DFT results

According to HSE06 hybrid DFT, Sc2Ba2O5 (P4/mmm) has a computed electronic band gap of 2.96 eV.

According to r2SCAN meta-GGA, ScInK2S4 (P-3m1) has an E_f of -1.60 eV atom⁻¹.

At the SevenNet-0+D3(BJ) (machine-learned potential) level, YScCu2O2Se2 (P4mm) shows a lowest optical-branch frequency at the BZ center (negative for an imaginary mode) of 48.66 1/cm.

According to mBEEF, Cu2ZnSnSe2S2 (Cmm2) (remark: doubtful: it includes the strain energy of another functional's geometry) has an energy relative to the composition-weighted average of Cu2ZnSnS4 and Cu2ZnSnSe4 in their P-42m forms of 7.444 meV atom⁻¹.

At the r2SCAN+D4 level, In2Sr2O2Te3 (C2/m) shows an electron effective mass of 0.98 m₀.

At the PET-OMat-S (machine-learned potential) level, Zn3Zr4Hf (P4/mmm) (remark: without LO-TO splitting) shows a maximum zone-center phonon frequency (no LO-TO splitting) of 184 1/cm.

According to DFT-LDA, SnZrTiS6 (Cm) has a volume of 20.3 Å³ per atom.

At the RS-DDH level, Na2KP (Pmmn) (ε_biax = +0.75% in the (001) plane) shows a computed electronic band gap of 1.08 eV.

According to DFT (PBEsol), AgNb2 (Fmmm) (keeping the Nb2Cu lattice) (remark: without LO-TO splitting) has a maximum zone-center phonon frequency (no LO-TO splitting) of 259 1/cm.

According to DFT (PBEsol), MoZr2Ta2P5 (P-6m2) (remark: without LO-TO splitting) has a maximum zone-center phonon frequency (no LO-TO splitting) of 408 1/cm.

At the SCAN+rVV10 level, InCu4Mn (F-43m) shows a net magnetic moment μ of 0.70 μ_B/atom.

According to r2SCAN meta-GGA, Au2CdGeSeSTe2 (Cm) has a volume of 27.5 Å³ per atom.